DFT results

Mg2GeSiN4 (Pc), neutral N vacancy (site 4 of 4), 32-atom cell by DFT (PBE) → average outward relaxation of the first-neighbor shell around the defect -0.037 angstrom, largest displacement magnitude among host-lattice atoms 0.136 angstrom
Al2NP (P3m1), (11-20) surface, 8.6 Å film by rSCAN → calculated lowest direct bandgap 1.495 eV
vacancy-ordered double perovskite Cs₂SnCl₆, neutral H at an interstitial site (Hᵢ), 36-atom supercell, referenced to the pure elements by DFT (PBEsol) → E_form 1.04 eV
Ga₃SbS₄ (#139), Sn atom occupying a Sb lattice site (Sn_Sb), site fraction 1/4 by DFT (PBEsol) → electronic DOS in a window of about ±0.4 eV centered on the Fermi energy 0.397 states/eV per atom
In₃Al₄P₃As₄ (#160), Ge atom occupying a P lattice site (Ge_P) (site 3 of 3), site fraction 1/12 by DFT (PBE) (remark: doubtful: it includes the strain energy of another functional's geometry) → substitution energy E_sub 1.56 eV
Sr₃GaN₃ (strontium gallium nitride) (#176) by DFT (PBEsol) → ΔEf -0.76 eV/atom
intermetallic WMo₃ (#65) by DFT (PBEsol) → ΔEf 0.00 eV/atom
Ni2InSn (Fm-3m) by WC → electronic DOS in a window of about ±0.2 eV centered on the Fermi energy 0.345 states/eV per atom, avg. Fermi velocity vF 7.620 10⁵ m/s
InNbSi₂ (indium niobium silicide) (#160) by PET-MAD-S 1.6 (machine-learned potential) → atomic volume 19.0 A^3/atom
Ga₃AlN₄ (gallium aluminum nitride) (#156), C atom occupying a N lattice site (C_N) (site 3 of 4), site fraction 1/16 by DFT (PBEsol) → substitution energy E_sub 3.64 eV
PtSi₄ (platinum silicide) (#125), (101) surface plane, 3.6 Å slab by BLYP → work function 3.88 eV
TaWS₄ (tantalum tungsten sulfide) (#187), neutral antisite Ta on the W sublattice (Ta_W), calculated in a cell of 24 atoms by PBE+D3(BJ) (remark: doubtful) → electronic DOS in a window of about ±0.4 eV centered on the Fermi energy 0.438 states/eV per atom
WSSe (#160), 2D sheet, 1-layer by DFT (PBEsol) → mh* (harmonic average over directions) 0.450 m_e
GeSiO4 (C2), (001) surface, 12.7 Å film by DFT (PBEsol) → ionization potential 8.20 eV
Ti₄Si₃Ge (#69), Sc atom occupying a Ti lattice site (Sc_Ti) (site 2 of 2), site fraction 1/16 by DFT (PBE) (remark: doubtful: it includes the strain energy of another functional's geometry) → substitution energy E_sub 0.13 eV
Ga₅P₄As (#8) by SevenNet-l3i5 (machine-learned potential) → incompressibility 69 GPa